How well do first-principles methods describe NiTa3S6 (P6322)?

Band gap
- expt.: 0 eV (metallic, no gap)
- calculated, r²SCAN: 0.00 eV
- calculated, HSE06: 0.00 eV
- calculated, r²SCAN+rVV10: 0.00 eV
- calculated, r²SCANh: 0.00 eV

Resistivity at 300 K
- expt.: 240 μΩ cm (298 K, layered crystal)
- calculated, PBEsol: 120 μΩ cm

Lattice constant a
- expt.: 5.737 Å (ordered 2s-NbS2 superstructure, X-ray powder diffraction)
- calculated, r²SCAN: 5.77 Å
- calculated, PBEsol: 5.704 Å

Lattice constant c
- expt.: 11.942 Å (ordered 2s-NbS2 superstructure, X-ray powder diffraction)
- calculated, r²SCAN: 12.01 Å
- calculated, PBEsol: 11.68 Å